DFT results

crystal  space group  system  method  result  observed
(111) bcc In surface  -  d_slab = 10.7 Å  PET-MAD-S 1.6 (machine-learned potential)  surface formation energy 0.36 J/m²  In (I4/mmm): mean surface energy = 0.63 J/m² (generally measured just below the melting point)
InGaPAs  P3m1  -  HSE03  theoretical largest gap near EF 0.754 eV; theoretical HOMO-LUMO gap 0.754 eV  -